Calculated properties

Formula & System & Method & Remark & log10 of the uptake rate on NiAl(110) over that on SiO2 at 250 °C & log10 of the uptake rate on NiAl(110) over that on SiO2 at 400 °C & log10 of the uptake rate on NiAl(110) over that on SiO2 at 550 °C \\
\hline
clean NiAl(110) versus amorphous SiO2 with a surface OH density of 4.1 per nm² & initial uptake of MoCl5 with no inhibitor, precursor partial pressure 10 Pa & transition-state theory on optB88-vdW//r2SCAN+rVV10 (no better than guessing on published processes) & r2SCAN+rVV10 missed its lab check on sticking probabilities; first steps on ideal surfaces, not a film's selectivity; one patch of a glass that a learned potential made; the slab has a lower form; this approach missed its lab check on selectivity; uptake on NiAl(110) may be too high; uptake on SiO2 may be too low & 0.0 & 0.4 & 1.0 \\